Calculated properties

We ran r2SCAN on La2RuPd [Amm2] and found that its formation energy is -0.5 eV/atom.
When Ca2Au3Al4Si2 [Cmmm] is calculated with r2SCAN, the formation energy is -0.6 eV/atom.
When C9H9N3O4 [P-1] is calculated with r²SCAN+rVV10, the formation energy is -0.3 eV/atom.
We ran r2SCAN on SrCaLa2Pt [P4/mmm] and found that its formation energy is -0.5 eV/atom.
When BaAgBi [P-6m2] is calculated with r²SCAN+rVV10, the formation energy is -0.8 eV/atom.
We ran r2SCAN on Sr2Pd2Ge [Fdd2] and found that its formation energy is -0.8 eV/atom.
When Cr4GeS8 [F-43m] is calculated with r2SCAN, the formation energy is -0.9 eV/atom.
When K2PtCl4 [P4/mmm] is calculated with r²SCAN+rVV10, the formation energy is -1.6 eV/atom. When it is measured, the formation enthalpy is -1054.4 kJ/mol (298 K).
We ran r2SCAN on CuAu3Al [Cmcm] and found that its formation energy is -0.2 eV/atom.
When PdPt5Ga2 [Pbam] is calculated with r2SCAN, the formation energy is -0.5 eV/atom.
When LaAg3Sn2 [C2/m] is calculated with r2SCAN, the formation energy is -0.4 eV/atom.
When La3Ni [Pnma] is calculated with r2SCAN, the formation energy is -0.1 eV/atom. Experimentally, La3Ni (Pnma) has a formation enthalpy of -52.1 kJ/mol.
When Y2Cu2Sn [Immm] is calculated with r2SCAN, the formation energy is -0.5 eV/atom.
When Sn6TaOF15 [Cc] is calculated with r2SCAN, the formation energy is -2.6 eV/atom.
We ran r2SCAN on Pd6Sb2As [P-62m] and found that its formation energy is -0.4 eV/atom.
When MnPd4Au7 [P-1] is calculated with r2SCAN, the formation energy is -0.2 eV/atom.
When Rh2InAl [P4/mmm] is calculated with r2SCAN, the formation energy is -0.8 eV/atom.
We ran r2SCAN on ZrNbCu2Sn4 [P4mm] and found that its formation energy is -0.2 eV/atom.
We ran r2SCAN on Sr3Pt7Au2 [R-3m] and found that its formation energy is -0.8 eV/atom.
We ran r2SCAN on MgRhF5 [C2/c] and found that its formation energy is -2.6 eV/atom.
We ran r2SCAN on La3Pd7Si4 [C2/m] and found that its formation energy is -0.9 eV/atom.
When LaMgCo [P-62m] is calculated with r2SCAN, the formation energy is 0.1 eV/atom.
We ran r2SCAN on Rb2K2RhO4 [C2/m] and found that its formation energy is -1.3 eV/atom.
When Ta4Ni5Sn5 [I-4] is calculated with r2SCAN, the formation energy is -0.2 eV/atom.
When Cu4Au3Al4 [I4/mmm] is calculated with r2SCAN, the formation energy is -0.3 eV/atom.
When W2O2(PO4)(P2O7) [P-1] is calculated with r²SCAN+U, the formation energy is -2.3 eV/atom.
We ran r2SCAN on MgHgS2 [I-42d] and found that its formation energy is -0.9 eV/atom.
When Ba4PdTaO8 [Cmmm] is calculated with r2SCAN, the formation energy is -2.7 eV/atom.
We ran r²SCAN+rVV10 on Li2AmBr6 [P-31m] and found that its formation energy is -1.5 eV/atom.
We ran r2SCAN on Mg3CrN3 [Cmcm] and found that its formation energy is -0.8 eV/atom.
When Ba12Au6Bi [Im-3] is calculated with r2SCAN, the formation energy is -0.6 eV/atom.
When CuAgAuGa [F-43m] is calculated with r2SCAN, the formation energy is 0.0 eV/atom.